Q: What does PET-OMat-S (machine-learned potential) give for TaAlGe (space group I4mm)?
A: The lowest q = 0 optical phonon frequency ν_opt (minus sign if imaginary) is 142.6 1/cm.